Simulation summary

Calculations on a Ta atom (bonded to 5 Cl, and to O of the surface) of intact adsorbed TaCl5 on clean (-111) face of ZrO2 in the monoclinic phase (surface coverage 0.75 nm⁻²) with r2SCAN ΔSCF on r2SCAN+rVV10 geometries (remark: not checked against measurements; less sure for a transition metal in a compound) yield a Ta 4f7/2 XPS peak shift in binding energy, referenced to Ta with 5 bonded Cl neighbours in TaCl5 vapour of -1.91 eV, an initial-state Ta 4f7/2 chemical shift referenced to Ta bonded to 5 Cl atoms in the free TaCl5 molecule of -0.61 eV and a final-state term of ΔBE(Ta 4f7/2) vs. gas-phase TaCl5 (reference Ta bonded to 5 Cl) of -1.30 eV.
With r2SCAN ΔSCF on r2SCAN+rVV10 geometries, we obtain for a surface Ta atom (bonded to 5 N, and to 2 C of the adsorbate; 0.1 Å below the adsorbate-free surface's top heavy atom; one of 2 alike) beside intact adsorbed dicobalt hexacarbonyl tert-butylacetylene on clean, distorted cubic TaN(100) surface (surface coverage 0.65 nm⁻²) (remark: its lab check passed, but had no case like this; the thin slab distorts; the surface is metastable, as it has a lower form; a lower magnetic state wasn't used; partly dissociated, with a bond stretched by over 18%; the slab is probably too thin, so it may be 0.4 eV off) a ΔBE(Ta 4f7/2) vs. the substrate peak of -0.05 eV, an initial-state component of the Ta 4f7/2 binding energy shift with respect to the substrate line of -0.25 eV and a final-state contribution to the Ta 4f7/2 core-level shift relative to the substrate peak of 0.20 eV.
Calculations on a surface Ta atom (bonded to 5 O, and to Br of the adsorbate; 1.9 Å below the adsorbate-free surface's top heavy atom) beside reacted HBr (split into Br (on Ta) and H (on O)) on amorphous Ta2O5 with 4.7 OH per nm² (coverage 0.79 per nm²) with r2SCAN ΔSCF on r2SCAN+rVV10 geometries (remark: its lab check passed, but had no case like this; one small patch, and a learned potential made the glass; the surface is metastable, as it has a lower form; other products may be lower; less sure for a transition metal in a compound) yield a ΔBE(Ta 4f7/2) vs. the substrate peak of -0.01 eV, an initial-state component of the Ta 4f7/2 binding energy shift with respect to the substrate line of -0.08 eV and a final-state contribution to the Ta 4f7/2 core-level shift relative to the substrate peak of 0.07 eV.